Measurements on Fe (Im-3m) find a shear modulus of 81.6 GPa (293 K), a Young's modulus of 210 GPa (welded), a C11 of 233 GPa (single crystal, 293 K), a C12 of 141 GPa (α, single crystal) and a C44 of 112 GPa (bcc, extrapolated to 0 K). With MEAM (force field), we obtain for Fe in Im-3m (started as bcc) a shear modulus (VRH average) of 86.20 GPa, an aggregate Young's modulus Y (VRH) of 221.9 GPa, a C11 of 242.3 GPa, a C12 of 139.0 GPa and a C44 of 121.5 GPa.